compound & space group & case & method & remark & result \\
\hline
MnRhCoSi & F-43m & (110) surface, 6.1 Å film & hybrid DFT (HSE06) & doubtful & vacuum work function 4.57 eV \\
α-Co & #194 & Sn on a lattice site (Sn_Co), 1 in 36 & DFT (r2SCAN) & - & a-axis lattice constant 2.491 angstrom; c-axis length 4.053 angstrom; average of the 12 shortest interatomic distances from the doping site 2.584 angstrom; change in cell volume per atom 2.915 % \\
trigonal As1 Pt1 & #164 & Ni-on-Pt substitution (Ni_Pt), 1 in 18 & DFT (r2SCAN) & - & a-axis lattice constant 3.834 angstrom; c-axis length 6.042 angstrom; average of the 3 shortest interatomic distances from the doping site 2.305 angstrom; change in cell volume per atom -0.888 % \\
Zr4Ru7Si6 & Im-3m & neutral Ru vacancy (12-fold site), 34-atom cell, from the pure elements & PET-MAD-S 1.6 (machine-learned potential) & - & ΔEf 2.03 eV \\
tetragonal Cu4 Mn1 Se4 & #121 & - & BLYP & - & DOS near EF (about ±0.2 eV) 0.400 states/eV per atom; spin polarisation in the vicinity of the Fermi level 79.01 %; largest local magnetic moment (spin contribution) 3.535 Bohr magnetons \\
NbCoB2 & Pnma & (010) surface, 4.7 Å film & hybrid DFT (HSE06) & - & calculated band gap 0.00 eV \\
hexagonal Ir3 Y2 Zr1 & #194 & (10-10) surface plane, 14.6 Å film & r2SCAN+SOC & doubtful: it includes the strain energy of another functional's geometry & surface energy σ 1.86 J/m2 \\
trigonal Na6 O1 Te2 & #164 & (10-10) surface plane, 11.8 Å film & hybrid DFT (HSE06) & - & calculated band gap 2.03 eV \\